Relaxed structures from a DFT study of a regular O atom near the interface of amorphous SiO2 on rutile SnO2(101)

They can include metastable forms and reference structures, such as a clean host or a free molecule. Learned potentials proposed many of the starting structures, and made any amorphous part.

A reaction's end (HO180Si40Sn50, charge +1), relaxed in r2SCAN:
271
Lattice="12.4198 0 0 1.6496 10.9909 0 0 0 26.076" pbc="T T T"
O 2.342 5.256 0.028
O 5.018 1.392 0.227
O 7.292 2.321 0.235
O 8.548 7.93 0.31
O 5.989 6.499 0.415
O 2.197 0.207 0.558
Sn 0.317 1.335 0.728
O 10.796 8.803 0.707
O 13.891 10.33 0.818
Sn 1.174 6.447 1.05
Sn 6.745 0.494 1.238
Sn 10.153 6.897 1.228
Sn 6.644 8.203 1.161
Sn 3.246 9.4 1.242
Sn 3.262 1.75 1.292
Sn 8.51 3.724 1.276
Sn 5.057 5.044 1.262
Sn 11.969 10.382 1.303
O 10.902 1.278 1.843
O 11.879 6.353 2.047
O 3.84 3.524 2.058
O 6.671 4.147 2.104
O 8.982 5.529 2.087
O 2.034 7.9 2.054
O 4.849 8.587 2.119
O 7.305 9.994 2.09
O 10.14 10.886 2.144
O 1.328 2.025 2.298
O 1.583 5.209 2.92
O 6.205 1.397 3.011
O 8.672 2.752 3.002
O 11.394 3.68 3.034
O 4.385 5.853 3.022
O 9.696 7.925 3.042
O 3.498 0.763 3.088
O 6.914 7.331 3.077
O 12.2 9.464 3.098
O 2.734 10.146 3.186
Sn 10.507 2.095 3.772
Sn 3.214 4.356 3.842
Sn 12.178 5.302 3.835
Sn 6.824 3.171 3.895
Sn 8.572 6.479 3.932
Sn 5.056 7.609 3.905
Sn 1.515 8.686 3.916
Sn 10.322 9.739 3.89
Sn 6.784 10.848 3.906
Sn 1.631 0.971 3.978
O 9.326 0.561 4.677
O 12.126 1.204 4.713
O 4.947 3.479 4.699
O 7.445 4.957 4.738
O 10.299 5.711 4.736
O 12.777 7.152 4.694
O 3.18 7.828 4.738
O 8.473 10.022 4.742
O 2.179 2.813 4.763
O 5.635 9.381 4.779
O 9.907 2.91 5.642
O 4.63 0.719 5.733
O 7.055 2.248 5.706
O 12.41 4.469 5.724
O 2.796 5.15 5.717
O 5.27 6.664 5.732
O 10.578 8.832 5.738
O 1.831 0.087 5.806
O 8.082 7.309 5.759
O 13.428 9.485 5.761
Sn 12.36 0.311 6.549
Sn 8.774 1.414 6.457
Sn 5.168 2.543 6.527
Sn 10.522 4.68 6.481
Sn 12.269 7.957 6.513
Sn 1.661 3.65 6.566
Sn 6.93 5.801 6.557
Sn 3.399 6.929 6.56
Sn 8.706 9.08 6.572
Sn 5.157 10.21 6.614
O 10.465 0.588 7.32
O 8.648 4.968 7.332
O 0.526 2.108 7.393
O 3.332 2.814 7.432
O 5.785 4.318 7.405
O 11.15 6.469 7.398
O 1.527 7.179 7.415
O 3.976 8.713 7.431
O 6.853 9.378 7.436
O 9.328 10.877 7.363
O 5.421 1.56 8.326
O 8.289 2.195 8.341
O 10.745 3.721 8.299
O 2.959 0.057 8.417
O 1.139 4.473 8.39
O 3.621 6.002 8.39
O 6.473 6.659 8.385
O 8.972 8.173 8.42
O 11.81 8.812 8.416
O 1.792 10.414 8.434
Sn 8.882 4.008 9.094
Sn 12.286 10.668 9.094
Sn 7.094 0.708 9.15
Sn 3.588 1.868 9.241
Sn 12.445 2.929 9.195
Sn 5.292 5.2 9.236
Sn 1.769 6.26 9.236
Sn 10.664 7.302 9.187
Sn 7.074 8.424 9.253
Sn 3.494 9.54 9.278
O 7.043 4.4 9.981
O 9.565 5.773 9.986
O 11.257 1.39 10.078
O 1.711 2.144 10.118
O 2.306 8.069 10.148
O 5.193 8.678 10.08
O 7.747 10.176 10.098
O 10.483 10.843 10.055
O 4.308 3.615 10.159
O 12.357 6.584 10.193
O 3.759 0.774 10.932
O 6.492 1.608 10.883
O 9.045 3.151 10.939
O 11.801 3.837 10.885
O 2.068 5.203 10.951
O 4.801 6.065 11.035
O 7.397 7.437 11.048
O 10.161 8.108 11.103
O 12.657 9.874 11.147
O 2.935 10.361 11.159
H 12.988 10.724 11.498
Sn 7.116 3.323 11.679
Sn 10.648 2.357 11.794
Sn 9.046 6.526 11.761
Sn 5.403 0.037 11.899
Sn 1.975 1.132 11.916
Sn 12.667 5.426 11.887
Sn 10.596 9.914 11.881
Sn 3.729 4.507 11.964
Sn 5.5 7.816 11.98
Sn 1.901 8.836 12.044
O 12.539 1.709 12.635
O 10.731 5.721 12.742
O 6.24 9.466 12.691
O 9.001 10.815 12.73
O 9.61 0.829 12.762
O 3.205 2.749 12.81
O 5.678 4.209 12.829
O 7.946 5.22 12.758
O 3.575 8.003 12.845
O 1.292 7 12.933
O 1.021 4.133 13.168
O 7.799 2.583 13.335
O 5.252 1.231 13.486
O 10.951 3.378 13.535
Si 8.118 1.056 13.578
O 5.973 6.811 13.62
O 11.063 9.192 13.627
O 2.623 0.566 13.708
Si 6.553 5.348 13.704
O 3.408 5.441 13.676
Si 12.534 2.963 13.771
Si 2.774 6.878 13.796
O 13.641 9.624 13.753
Si 3.79 1.668 13.992
Si 10.561 5.136 14.378
Si 12.3 9.425 14.66
O 10.135 6.657 14.916
O 7.925 0.802 15.125
O 9.392 4.29 15.099
O 12.038 4.953 15.114
O 0.422 2.322 15.175
O 6.853 4.915 15.209
O 2.734 7.453 15.282
O 3.879 2.174 15.519
O 12.172 8.15 15.682
O 12.111 10.664 15.692
Si 8.148 4.477 16.102
Si 10.873 7.329 16.195
Si 7.555 1.445 16.582
Si 12.434 2.249 16.738
O 7.868 3.023 16.73
Si 12.517 5.161 16.683
Si 2.72 6.9 16.809
O 5.984 1.216 16.911
O 1.517 5.843 16.878
O 10.925 1.781 17.028
Si 4.621 2.112 16.973
Si 10.173 0.346 17.141
O 4.032 6.012 17.092
O 9.741 8.022 17.107
O 8.471 5.607 17.199
O 11.408 6.179 17.235
O 1.074 1.205 17.295
O 5.093 3.615 17.342
O 12.563 3.724 17.389
O 8.61 0.621 17.494
O 2.591 8.149 17.84
Si 8.842 6.979 17.992
O 3.579 1.522 18.072
Si 4.723 4.974 18.114
O 7.521 7.821 18.312
O 12.423 10.496 18.385
Si 2.093 1.036 18.523
O 5.044 8.262 18.544
O 5.973 5.761 18.782
Si 3.607 8.858 18.916
O 3.714 10.455 18.852
Si 6.217 7.34 19.106
O 3.768 4.528 19.335
O 9.532 6.585 19.388
O 1.498 1.941 19.739
Si 12.456 10.549 20.002
O 3.233 8.479 20.434
O 12.111 0.353 20.534
O 12.506 9.04 20.541
O 9.509 0.338 20.588
O 6.371 7.562 20.695
Si 0.387 1.754 20.922
Si 3.861 4.567 20.941
Si 9.778 6.329 20.949
O 11.69 2.92 21.197
O 9.807 4.752 21.235
O 1.383 6.888 21.328
O 2.517 3.837 21.432
O 3.909 6.101 21.415
O 11.206 6.907 21.372
O 7.954 9.564 21.413
O 5.771 1.232 21.628
O 5.128 3.774 21.612
Si 2.917 7.359 21.553
Si 12.497 7.803 21.567
Si 7.417 8.067 21.81
O 8.643 7.027 21.859
Si 9.317 0.849 22.115
Si 10.461 3.559 22.078
O 9.283 2.454 22.228
O 1.22 1.726 22.325
Si 8.071 10.899 22.321
Si 5.185 2.441 22.539
O 7.968 0.202 22.7
Si 2.279 2.885 22.704
O 10.651 0.393 22.921
O 3.053 7.947 23.031
O 3.683 2.197 23.129
O 12.533 8.349 23.093
O 6.697 8.157 23.262
O 10.875 4.101 23.574
O 4.675 9.857 23.697
O 7.191 10.661 23.656
O 1.735 3.93 23.813
O 6.13 2.479 23.879
O 2.117 10.27 23.88
Si 3.273 9.145 24.078
Si 6.187 9.467 24.105
Si 11.54 0.069 24.211
O 10.301 8.448 24.383
Si 11.951 8.428 24.577
O 11.802 1.411 25.074
O 12.187 10.038 25.084
Si 10.821 4.433 25.163
Si 1.516 4.04 25.382
Si 5.862 2.59 25.459
O 10.328 5.908 25.58
O 12.727 7.428 25.573
O 3.26 8.498 25.561
O 5.093 3.962 25.69
Si 9.538 9.041 25.675
O 6.257 9.325 25.688
O 9.054 10.547 25.687
O 12.364 4.278 25.762
O 1.927 2.604 26.004
O 9.827 3.406 25.964

A reaction's end (HO180Si40Sn50, charge +1), relaxed in HSE06:
271
Lattice="12.4198 0 0 1.6496 10.9909 0 0 0 26.076" pbc="T T T"
O 2.291 5.241 0.041
O 5.011 1.399 0.267
O 7.286 2.308 0.27
O 8.559 7.931 0.362
O 6.004 6.484 0.466
O 2.19 0.198 0.593
O 10.812 8.793 0.735
Sn 0.315 1.31 0.757
O 13.886 10.316 0.847
Sn 1.168 6.441 1.075
Sn 6.647 8.196 1.18
Sn 6.75 0.49 1.266
Sn 3.25 1.746 1.319
Sn 8.515 3.714 1.315
Sn 5.093 5.026 1.309
Sn 10.157 6.889 1.261
Sn 3.244 9.386 1.255
Sn 11.976 10.369 1.346
O 10.91 1.257 1.877
O 3.837 3.519 2.073
O 6.689 4.12 2.142
O 8.987 5.52 2.11
O 11.88 6.323 2.062
O 2.027 7.894 2.064
O 4.844 8.564 2.122
O 7.292 10 2.095
O 10.143 10.863 2.166
O 1.326 1.993 2.319
O 1.592 5.205 2.95
O 6.227 1.383 3.036
O 8.689 2.744 3.03
O 4.403 5.834 3.044
O 3.503 0.762 3.106
O 11.409 3.664 3.081
O 6.924 7.333 3.094
O 9.71 7.911 3.067
O 12.205 9.454 3.126
O 2.739 10.129 3.199
Sn 10.523 2.084 3.805
Sn 6.85 3.152 3.932
Sn 3.225 4.343 3.856
Sn 12.191 5.291 3.858
Sn 5.069 7.601 3.912
Sn 1.526 8.674 3.934
Sn 10.331 9.734 3.913
Sn 6.793 10.846 3.914
Sn 1.637 0.952 3.998
Sn 8.584 6.473 3.951
O 9.343 0.554 4.703
O 12.136 1.182 4.73
O 4.97 3.457 4.712
O 10.309 5.692 4.747
O 12.78 7.151 4.701
O 3.194 7.807 4.735
O 8.481 10.006 4.743
O 2.187 2.802 4.765
O 7.46 4.953 4.751
O 5.639 9.382 4.77
O 4.654 0.71 5.737
O 7.09 2.241 5.732
O 9.939 2.891 5.675
O 12.427 4.47 5.742
O 2.818 5.129 5.72
O 5.29 6.66 5.733
O 10.586 8.828 5.745
O 1.835 0.08 5.818
O 8.103 7.3 5.771
O 13.444 9.472 5.769
Sn 8.819 1.393 6.495
Sn 5.201 2.534 6.538
Sn 10.537 4.681 6.493
Sn 12.279 7.954 6.52
Sn 12.355 0.299 6.567
Sn 1.68 3.631 6.563
Sn 6.951 5.796 6.564
Sn 3.42 6.914 6.551
Sn 8.722 9.081 6.574
Sn 5.178 10.208 6.598
O 8.665 4.955 7.34
O 10.489 0.547 7.384
O 0.539 2.104 7.388
O 3.358 2.799 7.425
O 5.805 4.319 7.406
O 11.158 6.474 7.402
O 1.546 7.151 7.388
O 4.007 8.707 7.402
O 6.868 9.363 7.42
O 9.329 10.881 7.362
O 5.457 1.573 8.338
O 10.765 3.734 8.306
O 3.007 0.055 8.401
O 8.312 2.198 8.351
O 1.168 4.452 8.382
O 3.643 5.988 8.371
O 6.496 6.654 8.383
O 8.99 8.182 8.419
O 11.828 8.808 8.397
O 1.837 10.405 8.43
Sn 8.909 4.003 9.102
Sn 7.135 0.705 9.157
Sn 3.622 1.868 9.229
Sn 12.459 2.925 9.181
Sn 5.315 5.2 9.227
Sn 1.788 6.237 9.198
Sn 10.687 7.326 9.188
Sn 7.097 8.428 9.235
Sn 3.54 9.543 9.227
Sn 12.368 10.62 9.191
O 7.066 4.391 9.981
O 9.583 5.786 9.972
O 2.362 8.051 10.045
O 5.217 8.686 10.044
O 11.295 1.408 10.056
O 1.74 2.15 10.092
O 4.313 3.63 10.145
O 7.749 10.189 10.072
O 10.515 10.863 10.053
O 12.378 6.574 10.162
O 3.783 0.797 10.93
O 6.522 1.604 10.886
O 11.835 3.823 10.88
O 2.071 5.235 10.947
O 9.082 3.155 10.953
O 4.804 6.079 11.007
O 7.391 7.452 11.026
O 10.15 8.116 11.116
O 12.599 9.699 11.091
O 2.959 10.366 11.104
Sn 7.145 3.32 11.671
Sn 9.038 6.542 11.722
Sn 10.691 2.308 11.775
Sn 12.655 5.434 11.847
Sn 1.82 8.857 11.832
Sn 5.436 0.028 11.877
Sn 1.979 1.141 11.866
Sn 3.734 4.521 11.936
Sn 5.483 7.843 11.932
Sn 10.715 9.921 11.859
O 12.581 1.753 12.639
O 7.936 5.257 12.731
O 10.733 5.749 12.727
O 6.234 9.476 12.65
O 9.057 10.778 12.704
O 9.628 0.845 12.78
O 3.202 2.768 12.802
O 5.682 4.226 12.787
O 3.513 8.113 12.756
O 1.253 7.123 12.878
O 1.008 4.199 13.179
O 7.758 2.556 13.333
O 5.224 1.196 13.469
O 10.952 3.397 13.498
Si 8.123 1.037 13.556
O 3.37 5.534 13.584
O 5.928 6.831 13.569
O 11.198 9.23 13.633
O 2.579 0.582 13.679
Si 6.535 5.381 13.652
Si 2.751 6.975 13.708
Si 12.531 3.012 13.766
O 13.706 9.68 13.937
Si 3.772 1.663 13.96
Si 10.566 5.148 14.343
H 2.018 10.121 14.39
Si 12.245 9.477 14.8
O 10.198 6.676 14.917
O 9.36 4.336 15.033
O 7.926 0.781 15.112
O 12.014 4.915 15.12
O 0.374 2.319 15.164
O 6.828 4.965 15.164
O 2.76 7.511 15.219
O 3.857 2.157 15.494
O 12.151 8.209 15.795
O 12.124 10.744 15.771
Si 8.12 4.503 16.038
Si 10.872 7.311 16.236
Si 7.531 1.467 16.54
O 7.835 3.046 16.646
Si 12.445 2.273 16.741
Si 12.535 5.164 16.662
Si 2.731 6.935 16.744
O 1.51 5.902 16.778
O 5.965 1.237 16.885
Si 4.593 2.117 16.948
O 10.936 1.848 17.099
O 4.007 6.021 17.082
O 9.732 7.996 17.131
Si 10.153 0.435 17.22
O 8.452 5.605 17.159
O 11.423 6.155 17.249
O 1.068 1.193 17.267
O 5.042 3.625 17.322
O 12.652 3.74 17.38
O 8.585 0.699 17.504
O 2.601 8.189 17.769
Si 8.809 6.954 17.986
O 3.557 1.523 18.052
Si 4.697 4.983 18.106
O 7.501 7.818 18.285
O 12.382 10.547 18.436
Si 2.075 1.04 18.512
O 5.036 8.281 18.523
O 5.949 5.776 18.758
O 3.695 10.462 18.849
Si 3.594 8.865 18.887
Si 6.199 7.351 19.087
O 3.774 4.538 19.35
O 9.476 6.532 19.378
O 1.457 1.947 19.714
Si 12.433 10.568 20.053
O 3.199 8.451 20.386
O 9.485 0.346 20.633
O 12.089 0.373 20.567
O 12.495 9.059 20.575
O 6.366 7.578 20.669
Si 0.372 1.774 20.926
Si 9.753 6.326 20.942
Si 3.86 4.577 20.956
O 11.677 2.936 21.218
O 9.789 4.758 21.26
O 1.361 6.897 21.336
O 11.186 6.92 21.319
O 2.514 3.848 21.443
O 3.89 6.111 21.425
O 7.933 9.584 21.414
Si 2.896 7.367 21.544
O 5.12 3.788 21.639
Si 12.473 7.803 21.579
O 5.753 1.246 21.655
O 8.63 7.05 21.841
Si 7.401 8.084 21.795
Si 10.445 3.568 22.101
Si 9.295 0.859 22.158
O 1.225 1.738 22.309
O 9.271 2.462 22.251
Si 8.049 10.907 22.337
Si 5.175 2.455 22.567
O 7.941 0.215 22.724
Si 2.273 2.895 22.712
O 10.619 0.396 22.967
O 3.044 7.983 23.006
O 3.672 2.21 23.141
O 12.493 8.312 23.113
O 6.67 8.158 23.236
O 10.846 4.112 23.593
O 4.668 9.861 23.717
O 7.179 10.649 23.669
O 1.716 3.912 23.833
O 6.108 2.481 23.912
O 2.102 10.275 23.881
Si 3.261 9.156 24.082
Si 6.178 9.453 24.11
Si 11.523 0.056 24.242
O 10.292 8.439 24.424
Si 11.94 8.409 24.609
O 11.791 1.383 25.117
O 12.19 10.012 25.109
Si 10.795 4.431 25.184
Si 1.482 4.019 25.401
Si 5.86 2.586 25.497
O 10.326 5.906 25.615
O 12.721 7.41 25.596
O 3.244 8.512 25.562
O 5.117 3.966 25.734
Si 9.545 9.036 25.72
O 6.265 9.277 25.683
O 9.053 10.535 25.728
O 12.33 4.24 25.768
O 1.904 2.592 26.036
O 9.787 3.417 25.974

A reaction's end (HO180Si40Sn50, charge +1), relaxed in HSE06:
271
Lattice="12.4198 0 0 1.6496 10.9909 0 0 0 26.076" pbc="T T T"
O 2.275 5.244 0.039
O 4.999 1.4 0.274
O 7.275 2.308 0.276
O 8.553 7.934 0.36
O 5.991 6.487 0.467
O 2.184 0.204 0.596
O 10.806 8.796 0.73
Sn 0.307 1.314 0.754
O 13.88 10.32 0.846
Sn 1.16 6.455 1.066
Sn 6.638 8.198 1.177
Sn 6.739 0.489 1.268
Sn 3.239 1.752 1.325
Sn 8.507 3.714 1.31
Sn 5.082 5.029 1.312
Sn 10.151 6.89 1.252
Sn 3.238 9.395 1.263
Sn 11.968 10.372 1.339
O 10.9 1.261 1.872
O 3.826 3.526 2.078
O 6.681 4.125 2.14
O 8.981 5.52 2.104
O 11.875 6.326 2.057
O 2.022 7.899 2.068
O 4.839 8.57 2.127
O 7.278 10.002 2.096
O 10.135 10.865 2.162
O 1.314 1.995 2.323
O 6.214 1.383 3.038
O 8.681 2.745 3.026
O 1.586 5.211 2.954
O 4.396 5.839 3.05
O 3.491 0.768 3.112
O 11.401 3.665 3.078
O 6.916 7.335 3.093
O 9.704 7.911 3.059
O 12.2 9.457 3.121
O 2.732 10.135 3.205
Sn 10.515 2.085 3.801
Sn 6.839 3.153 3.926
Sn 3.214 4.351 3.861
Sn 12.185 5.292 3.854
Sn 8.577 6.473 3.943
Sn 5.062 7.604 3.916
Sn 1.519 8.679 3.936
Sn 10.325 9.735 3.903
Sn 6.777 10.846 3.917
Sn 1.626 0.961 4.004
O 9.332 0.557 4.697
O 12.127 1.186 4.738
O 4.959 3.462 4.712
O 7.452 4.954 4.746
O 10.302 5.695 4.742
O 12.779 7.152 4.706
O 3.188 7.814 4.744
O 8.472 10.008 4.732
O 2.179 2.81 4.775
O 5.625 9.385 4.779
O 4.636 0.71 5.742
O 7.074 2.243 5.727
O 9.925 2.895 5.668
O 12.42 4.471 5.739
O 2.812 5.139 5.732
O 5.282 6.666 5.74
O 10.582 8.828 5.733
O 1.826 0.084 5.825
O 8.095 7.3 5.763
O 13.438 9.476 5.771
Sn 8.804 1.399 6.485
Sn 5.184 2.533 6.533
Sn 10.53 4.681 6.487
Sn 12.275 7.956 6.519
Sn 12.352 0.299 6.577
Sn 1.67 3.644 6.573
Sn 6.946 5.794 6.557
Sn 3.412 6.924 6.562
Sn 8.72 9.084 6.556
Sn 5.157 10.209 6.613
O 8.659 4.957 7.336
O 10.479 0.557 7.373
O 0.538 2.105 7.395
O 3.347 2.804 7.432
O 5.794 4.318 7.401
O 11.157 6.471 7.395
O 1.546 7.176 7.42
O 3.991 8.708 7.43
O 6.863 9.368 7.403
O 9.314 10.885 7.35
O 5.436 1.569 8.332
O 8.294 2.204 8.34
O 10.762 3.73 8.298
O 2.988 0.041 8.427
O 1.165 4.468 8.392
O 3.642 6.006 8.391
O 6.494 6.648 8.38
O 8.987 8.181 8.398
O 11.806 8.814 8.378
O 1.819 10.396 8.445
Sn 7.114 0.708 9.146
Sn 8.908 3.999 9.095
Sn 3.606 1.865 9.233
Sn 12.456 2.929 9.184
Sn 5.311 5.191 9.218
Sn 1.796 6.264 9.23
Sn 10.686 7.325 9.177
Sn 7.104 8.432 9.2
Sn 12.332 10.634 9.175
Sn 3.512 9.529 9.274
O 7.064 4.398 9.978
O 9.595 5.774 9.961
O 5.23 8.665 10.037
O 10.472 10.878 10.033
O 11.285 1.411 10.055
O 1.733 2.15 10.104
O 7.726 10.186 10.07
O 4.317 3.631 10.153
O 12.38 6.572 10.167
O 2.367 8.058 10.181
O 3.771 0.805 10.939
O 6.492 1.611 10.868
O 9.083 3.155 10.948
O 11.83 3.818 10.883
O 2.082 5.199 10.94
O 4.798 6.087 11.011
O 7.447 7.444 10.998
O 12.524 9.704 11.021
O 10.144 8.108 11.085
O 2.954 10.361 11.153
Sn 7.143 3.309 11.656
Sn 9.091 6.518 11.727
Sn 10.69 2.301 11.782
Sn 12.668 5.416 11.836
Sn 10.672 9.924 11.842
Sn 5.415 0.026 11.874
Sn 1.972 1.142 11.886
Sn 3.737 4.513 11.946
Sn 5.612 7.779 11.871
Sn 1.695 8.976 11.941
O 12.589 1.774 12.639
O 6.158 9.473 12.636
O 7.963 5.251 12.727
O 10.765 5.737 12.72
O 9.02 10.799 12.678
O 9.607 0.847 12.765
O 3.204 2.773 12.831
O 5.695 4.238 12.778
O 1.345 7.083 12.836
O 3.582 8.24 12.998
O 1.032 4.215 13.188
O 7.755 2.562 13.323
Si 8.107 1.038 13.549
O 5.236 1.195 13.466
O 10.971 3.404 13.503
O 3.441 5.587 13.575
O 5.985 6.835 13.56
H 3.91 8.946 13.59
O 11.058 9.222 13.619
O 2.621 0.554 13.672
Si 6.569 5.369 13.656
Si 12.555 3.024 13.773
Si 2.702 6.949 13.797
O 13.64 9.609 13.776
Si 3.788 1.656 13.972
Si 10.565 5.111 14.342
Si 12.277 9.432 14.661
O 10.137 6.632 14.885
O 9.377 4.281 15.049
O 7.899 0.783 15.098
O 12.021 4.929 15.122
O 0.435 2.356 15.17
O 6.85 4.947 15.164
O 2.701 7.46 15.3
O 3.875 2.143 15.505
O 12.151 8.141 15.663
O 12.102 10.652 15.71
Si 8.137 4.477 16.052
Si 10.855 7.315 16.163
Si 7.538 1.444 16.546
Si 12.433 2.254 16.727
O 7.835 3.026 16.668
Si 12.487 5.154 16.688
Si 2.687 6.895 16.833
O 5.974 1.217 16.903
O 1.48 5.851 16.878
O 10.929 1.779 17.008
Si 4.606 2.1 16.963
Si 10.161 0.356 17.142
O 3.987 5.997 17.112
O 9.718 8.008 17.066
O 8.463 5.592 17.159
O 11.38 6.176 17.22
O 1.073 1.21 17.282
O 5.052 3.611 17.331
O 12.55 3.722 17.396
O 8.599 0.649 17.472
O 2.575 8.15 17.851
Si 8.823 6.965 17.951
O 3.567 1.508 18.062
Si 4.706 4.964 18.123
O 7.499 7.813 18.246
O 12.39 10.517 18.4
Si 2.079 1.037 18.518
O 5.032 8.273 18.52
O 5.959 5.77 18.752
O 3.691 10.457 18.85
Si 3.6 8.862 18.919
Si 6.21 7.348 19.067
O 3.793 4.517 19.37
O 9.488 6.572 19.356
O 1.48 1.948 19.727
Si 12.435 10.567 20.015
O 3.244 8.473 20.436
O 12.081 0.389 20.532
O 9.486 0.337 20.608
O 6.388 7.576 20.648
O 12.513 9.065 20.562
Si 0.373 1.778 20.916
Si 9.766 6.338 20.915
Si 3.864 4.572 20.974
O 11.686 2.949 21.205
O 9.795 4.767 21.227
O 1.377 6.908 21.329
O 11.203 6.919 21.296
O 3.898 6.108 21.435
O 7.941 9.586 21.402
O 2.514 3.848 21.455
Si 2.91 7.368 21.564
Si 12.483 7.811 21.564
O 5.751 1.245 21.656
O 5.121 3.787 21.663
O 8.649 7.057 21.828
Si 7.413 8.084 21.78
Si 9.303 0.858 22.131
Si 10.444 3.577 22.075
O 9.276 2.463 22.217
O 1.212 1.734 22.309
Si 8.056 10.907 22.329
Si 5.168 2.445 22.576
O 7.949 0.22 22.708
Si 2.266 2.885 22.714
O 10.626 0.402 22.95
O 3.04 7.96 23.038
O 3.663 2.196 23.143
O 12.486 8.316 23.1
O 6.675 8.154 23.219
O 10.828 4.12 23.575
O 4.669 9.851 23.713
O 7.186 10.641 23.661
O 1.711 3.905 23.835
O 6.099 2.47 23.922
O 2.102 10.271 23.881
Si 3.262 9.153 24.091
Si 6.182 9.445 24.098
Si 11.523 0.059 24.229
O 10.284 8.446 24.419
Si 11.934 8.416 24.595
O 11.789 1.384 25.11
O 12.186 10.018 25.097
Si 10.78 4.435 25.167
Si 1.467 4.021 25.4
Si 5.849 2.585 25.504
O 10.318 5.911 25.604
O 12.714 7.419 25.587
O 3.245 8.517 25.575
O 5.106 3.966 25.738
Si 9.538 9.04 25.716
O 6.27 9.271 25.672
O 9.046 10.539 25.728
O 12.313 4.239 25.755
O 1.89 2.599 26.044
O 9.77 3.423 25.959
